Calculated properties

| Formula | Symmetry | Theory | Result |
|---|---|---|---|
| Li2Ni2MoO5 | P-1 | r2SCAN+U | volume 9.3 Å^3/atom |
| Cr2O3 | R-3c | derived from harmonic phonons (r2SCAN+U, with PBEsol+U's Born charges) | volumetric specific heat at 298 K from r2SCAN+U harmonic phonons 2.99 MJ/(m³·K) |
| NiAsP | P213 | r2SCAN meta-GGA | calculated density 6.24 g/cm³; formation energy ΔEcp relative to the most competing phases 32 meV per atom; cohesive energy 3.96 eV/atom; N(EF) 0.14 per eV per atom |
| ZnGa4O4(PO4)2 | I-4 | r2SCAN meta-GGA | net spin moment 0.00 Bohr magnetons per atom |